Simulation summary

ZnGa2Se2 [C2/m, #12], cell parameters taken from HgGa2Se2 by PBEsol → average nearest-neighbour interatomic distance 2.703 Å, average Zn-site bond length (12 nearest neighbors) 3.729 Å
Au2SbAsS4 [P1, #1], (010)-plane biaxial strain: -3% by r2SCAN → total energy per atom referenced to zero strain 4.328 meV per atom, mean in-plane normal stress in the tension-positive convention -0.909 GPa